1. CuCrS2 (copper chromium sulfide) [R-3m], -2% uniaxial strain along [0001]: DFT-PBEsol a 3.502 Å, c lattice constant 19.88 Å, volumetric mass density 4.238 g/cm3, mean nearest-neighbour distance 2.163 Å, distance from sulfur to the closest atom in its first coordination shell 2.097 Å, distance from sulfur to the furthest atom in its first coordination sphere 2.360 Å; vs measured: unstrained CuCrS2 (rhombohedral, R-3m): a = 3.482, c = 18.686 Å